crystal & space group & system & method & remark & result \\
\hline
rammelsbergite (NiAs2) & Pnnm, no. 58 & (001) biaxial strain, ε = +2.25% & PET-OMat-S (machine-learned potential) & - & energy relative to the unstrained cell 7.492 meV/atom; mean in-plane stress, positive in tension 3.061 GPa \\
tetragonal Ba2CuInO3S & P4/nmm, no. 129 & +4.5% shear, axes [110] and [001] & optB88-vdW & doubtful: the cells may differ in a second way, such as a distortion that only some of them made, so their differences needn't come from the stated change & energy relative to the unstrained cell 4.814 meV/atom \\
monoclinic Mg2Cd3ZnO6 (magnesium cadmium zinc oxide) & P2/m, no. 10 & -1.5% strain along [010], no Poisson relaxation & PBEsol & - & energy relative to the unstrained cell 2.083 meV/atom; uniaxial stress, positive in tension -3.482 GPa \\
trigonal IrGe4 (iridium germanide) & P3121, no. 152 & under uniaxial strain of +2% in the [11-20] direction & SevenNet-l3i5 (machine-learned potential) & - & energy relative to the unstrained cell 1.299 meV/atom; uniaxial stress, positive in tension 1.151 GPa \\
tetragonal Hg2PoTe & P4/mmm, no. 123 & +3% strain along [110], no Poisson relaxation & LDA & doubtful & energy relative to the unstrained cell 9.878 meV/atom \\
SrCaNi8Sn4 & I422 & +1.6% biaxial strain in the (110) plane & PET-OMat-S (machine-learned potential) & - & energy relative to the unstrained cell 2.615 meV/atom; mean in-plane stress, positive in tension 1.575 GPa \\
In2Al3AsP4 & R3m & -1.6% biaxial strain in the (0001) plane & MACE-MPA-0 (machine-learned potential) & - & energy relative to the unstrained cell 6.324 meV/atom; mean in-plane stress, positive in tension -2.753 GPa \\
monoclinic PdPtB (palladium platinum boride) & P2/m, no. 10 & (001) biaxial strain, ε∥ = +2.25%, ε⊥ = 0 & PET-OMat-S (machine-learned potential) & - & energy relative to the unstrained cell 14.73 meV/atom; mean in-plane stress, positive in tension 7.437 GPa \\
Cu2HfSSe2 & C2/m & -2.4% uniaxial strain along [010] & r2SCAN & - & energy relative to the unstrained cell 3.900 meV/atom; uniaxial stress, positive in tension -2.531 GPa \\
rhombohedral LaSn2BiO6 (lanthanum tin bismuth oxide) & R-3, no. 148 & under uniaxial strain of +0.5% in the [11-20] direction & r2SCAN & - & energy relative to the unstrained cell 0.041 meV/atom; uniaxial stress, positive in tension 0.274 GPa \\
monoclinic NiPt intermetallic & P2/m, no. 10 & +3% strain along [001], no Poisson relaxation & MEAM (force field) & - & energy relative to the unstrained cell 11.06 meV/atom; uniaxial stress, positive in tension 8.659 GPa \\
tetragonal Ta4Mo3 intermetallic & I4/mmm, no. 139 & under uniaxial strain of +2% in the [100] direction & EAM (force field) & - & energy relative to the unstrained cell 3.672 meV/atom; uniaxial stress, positive in tension 3.452 GPa \\